First-principles data

InGeS$_{3}$ (P$\bar{3}$1m, no. 162), 2D sheet, 4 ML
functional: HISS
calculated smallest direct gap: 3.173 eV

Zr3AlC2 MAX phase (P63/mmc), La substituting for Zr (6-fold site), 1 in 24
functional: r²SCAN
substitution energy: 4.02 eV

BaPdP (P$\bar{6}$m2, no. 187), (11$\bar{2}$0) surface plane, 8.3 Å thick layer
functional: optB88-vdW
work function: 3.15 eV

Ti2Pd3Ag (P4/mmm)
functional: MACE-MPA-0 (machine-learned potential)
elastic constant C44: 52.86 GPa
Poisson's ratio (Hill average): 0.371
longitudinal speed of sound in a polycrystal: 4.359 km/s
transverse speed of sound in a polycrystal: 1.976 km/s
elastic Debye temperature: 262.4 K

Zr$_{6}$B$_{2}$CS$_{3}$ (P$\bar{1}$, no. 2)
functional: r2SCAN+SOC
density of states within about 0.4 eV of the Fermi level: 0.312 states/eV per atom

GdCuO$_{2}$ (R$\bar{3}$m, no. 166), (11$\bar{2}$0) surface plane, 7.2 Å thick layer
functional: rigid-ion Morse (force field)
surface energy: 0.84 J/m2

Ca$_{6}$Pd$_{5}$ (C2/m, no. 12), platinum on the palladium site (site 1 of 3), substituted fraction x = 1/15
functional: MACE-MPA-0 (machine-learned potential)
substitution energy: -0.57 eV

NbIrCo$_{4}$ (F$\bar{4}$3m, no. 216), manganese on the cobalt site, substituted fraction x = 1/16
functional: HSE06
net spin moment of the cell: 33.99 μB
largest spin moment on one atom: 3.884 μB

ordered W$_{0.25}$Mo$_{0.75}$Se$_{1.75}$Te$_{0.25}$ (Pm, no. 6), neutral molybdenum vacancy (next to 4 Se and 2 Te), supercell size: 24 atoms, reference: pure elements
functional: HSE06+D3(BJ)
remark: doubtful: it includes the strain energy of another functional's geometry
formation energy: 5.28 eV

ZrWSi (Pnma, no. 62), (100) surface plane, 10.4 Å thick layer
functional: LDA
density of states within about 0.2 eV of the Fermi level: 0.677 states/eV per atom

HfZr3S8 (P2/m), sheet, 1 layer
functional: MGGAC
ionization energy: 7.20 eV

MnFe$_{3}$Co (Imm2, no. 44), (100) surface plane, 6.0 Å thick layer
functional: PBEsol
remark: doubtful
surface energy: 3.32 J/m2